Computed values

TM gives the (001) VIr2Al8 surface [Immm] (5.5 Å film) an average DOS within approximately ±0.2 eV of the Fermi level of 0.644 states/eV per atom.